(201) surface of antipolar orthorhombic (Pbca) ZrO2, long axis a, with water at a chemical potential of -1.0 eV from a free molecule's energy at 0 K, lowest termination found
functional: r2SCAN+rVV10
remark: this method missed its lab check
surface energy: 1.28 J/m²